Ni4MnCu3 [I4/mmm, #139] | PBE | lattice constant a: 5.127 Å | lattice constant c: 7.015 Å
(10-11)-oriented CdAl4 surface [R-3m, #166], 7.5 Å film | PBEsol | surface energy: 0.85 J/m2